We ran r²SCAN+D3(BJ) on a neutral Al vacancy (8-fold site) in RhCu2Al3 (P-3m1) (36-atom cell) and found that its DOS within ~0.4 eV of E$_{F}$ is 0.248 states/eV per atom.

We ran PBEsol on a neutral vacancy on the Al sublattice in Y$_{6}$Al$_{2}$N (Fm$\bar{3}$m) (36 atoms/cell) and found that its DOS within ~0.4 eV of E$_{F}$ is 0.858 states/eV per atom.

When a Li-for-Nb substitution in NbRu$_{2}$Al (Fm$\bar{3}$m) (with 25% lithium) is calculated with TASK, the DOS within ~0.4 eV of E$_{F}$ is 0.551 states/eV per atom.

We ran r²SCAN on Nb2CN (P-6m2) and found that its DOS within ~0.4 eV of E$_{F}$ is 0.477 states/eV per atom.

When a neutral vacancy on the Sb sublattice in Sr$_{4}$Sb$_{3}$ (I$\bar{4}$3d) (28 atoms/cell) is calculated with HSEsol+SOC, the DOS within ~0.4 eV of E$_{F}$ is 0.329 states/eV per atom.

When a F-for-O substitution (4-fold site) in MgCu$_{2}$O$_{3}$ (Pmmn) (1 of 24 replaced) is calculated with r²SCAN+rVV10, the DOS within ~0.4 eV of E$_{F}$ is 0.369 states/eV per atom.

We ran r²SCAN on an As-for-Sn substitution in RuSn$_{2}$ (I4/mcm) (1 of 16 replaced) and found that its DOS within ~0.4 eV of E$_{F}$ is 0.568 states/eV per atom.

We ran r²SCAN on SrAu$_{2}$Sn$_{2}$ (P$\bar{1}$) and found that its DOS within ~0.4 eV of E$_{F}$ is 0.374 states/eV per atom.

We ran r²SCAN on Ni$_{7}$Al (Fm$\bar{3}$m) and found that its DOS within ~0.4 eV of E$_{F}$ is 0.970 states/eV per atom, its spin polarisation near the Fermi level is -61.35 % and its largest atomic spin magnetic moment is 0.824 μ_B.

We ran AM05 on a Nb-for-Ta substitution in TaW$_{6}$Mo (P4/mmm) (1 of 4 replaced) and found that its DOS within ~0.4 eV of E$_{F}$ is 0.425 states/eV per atom.

When neutral In on the Ir site in BaIrPdIn$_{2}$ (P4/nmm) (30 atoms/cell) is calculated with r²SCAN+rVV10, the DOS within ~0.4 eV of E$_{F}$ is 0.535 states/eV per atom.

When Zn substituting for Al in MnAl (Pm-3m) (1 in 16) is calculated with PBEsol, the DOS within ~0.4 eV of E$_{F}$ is 0.948 states/eV per atom, the spin polarisation near the Fermi level is -73.70 % and the largest atomic spin magnetic moment is 2.018 μ_B.

When an Al-for-B substitution in Mg$_{2}$B (P$\bar{3}$m1) (1 of 18 replaced) is calculated with HSE06, the DOS within ~0.4 eV of E$_{F}$ is 0.259 states/eV per atom.

When a neutral H interstitial in La$_{2}$Pd$_{4}$InSi$_{3}$ (P$\bar{4}$m2) (30 atoms/cell) is calculated with HSE06, the DOS within ~0.4 eV of E$_{F}$ is 0.420 states/eV per atom.

We ran PBEsol on Hf4Ga2S (P-1) and found that its DOS within ~0.4 eV of E$_{F}$ is 0.585 states/eV per atom.

We ran GFN1-xTB (tight binding) on TiMoS$_{3}$Se (R3m) (remark: doubtful: it relaxed to a cell whose proportions differ from the given one's by over 8%) and found that its DOS within ~0.4 eV of E$_{F}$ is 0.603 states/eV per atom.